[r2SCAN+SOC] V₂C (divanadium carbide) (space group P3̄1m, No. 162): density of states within about 0.2 eV of the Fermi energy = 0.482 states/eV per atom
[TASK] Co1 Ni4 Ru3 (space group P4/mmm, No. 123): density of states within about 0.2 eV of the Fermi energy = 1.311 states/eV per atom, spin polarization around the Fermi energy = -25.16 %, largest local spin magnetic moment μ_spin = 2.060 μB
[r2SCAN meta-GGA] Mo1 N2 Zr1 (space group Pmmn, No. 59), on the lattice of ZrTiN2: density of states within about 0.2 eV of the Fermi energy = 0.566 states/eV per atom
[DFT-LDA] Hf1 Zn3 Zr4 (space group P4/mmm, No. 123): density of states within about 0.2 eV of the Fermi energy = 0.752 states/eV per atom
[DFT (PBEsol)] Ge2 La2 N1 Sc2 (space group I4/mmm, No. 139): density of states within about 0.2 eV of the Fermi energy = 0.819 states/eV per atom, G_VRH = 52.33 GPa, polycrystalline Young's modulus (Hill) = 130.2 GPa, C11 = 178.4 GPa, C12 = 58.26 GPa, C13 = 35.38 GPa
[r2SCAN meta-GGA] Al1 N2 Ti2 V1 (space group Imm2, No. 44) (remark: doubtful: the average over energy may be far from the value at the Fermi level itself, and can even change the other way): density of states within about 0.2 eV of the Fermi energy = 0.597 states/eV per atom
[DFT (PBEsol)] Fe2 Mn1 N1 Zn1 (space group P4/mmm, No. 123): density of states within about 0.2 eV of the Fermi energy = 0.800 states/eV per atom, spin polarization around the Fermi energy = -11.41 %, G_VRH = 118.8 GPa, polycrystalline Young's modulus (Hill) = 303.7 GPa, C11 = 404.9 GPa, C12 = 124.4 GPa
[AM05] Ba2 Cu3 O5 (space group Cmmm, No. 65): density of states within about 0.2 eV of the Fermi energy = 0.332 states/eV per atom
[HSE06 hybrid DFT] Ru2AgCu3 (space group Amm2), at 6 GPa: density of states within about 0.2 eV of the Fermi energy = 0.645 states/eV per atom
[AM05+SOC] B2 AuMg, +2.25% biaxial strain in the (001) plane: density of states within about 0.2 eV of the Fermi energy = 0.287 states/eV per atom, Fermi velocity averaged over the Fermi surface = 12.87 10⁵ m/s, energy relative to the unstrained structure = 1.935 meV/atom, mean in-plane normal stress in the tension-positive convention = 1.448 GPa
[DFT (PBEsol)] Ga3 In1 P2 Sb2 (space group P3m1, No. 156), on the lattice of InAl3P2Sb2: density of states within about 0.2 eV of the Fermi energy = 0.047 states/eV per atom
[WC] HfPdGa (space group P-6m2): density of states within about 0.2 eV of the Fermi energy = 0.636 states/eV per atom
[DFT (PBEsol)] Au2 Ca1 In2 (space group I4/mmm, No. 139): density of states within about 0.2 eV of the Fermi energy = 0.490 states/eV per atom, ħω_p (directional average) = 6.577 eV, ωp (basal plane) = 6.616 eV, c-axis Drude plasma frequency = 6.500 eV, mean ρ0 × λ over crystal directions = 10.54 10⁻¹⁶ Ω m², ρ0λ within the basal plane = 10.18 10⁻¹⁶ Ω m²
[vdW-DF3-opt2] Au1 B4 Ba2 Pt2 Rh1 (space group C222, No. 21): density of states within about 0.2 eV of the Fermi energy = 0.330 states/eV per atom
[MS-PBEl] Fe2 In3 (space group P3̄m1, No. 164): density of states within about 0.2 eV of the Fermi energy = 0.452 states/eV per atom, spin polarization around the Fermi energy = -47.07 %, largest local spin magnetic moment μ_spin = 2.484 μB
[optB88-vdW] Nb1 Ta3 W2 (space group P4/mmm, No. 123): density of states within about 0.2 eV of the Fermi energy = 0.987 states/eV per atom